monoclinic Ga2O3, Y(Ga), charge 0, on the Ga site with 6 O at 1.94 to 2.07 Å | r2SCAN meta-GGA | Bader charge of Ga (mean over 2 atoms 3.3 Å from the defect's centre, the higher in value of 2 sorts there) 2.00 e | Bader charge of Ga (mean over 2 atoms 3.4 Å from the defect's centre) 1.90 e | Bader charge of Ga (one atom 4.5 Å from the defect's centre) 1.99 e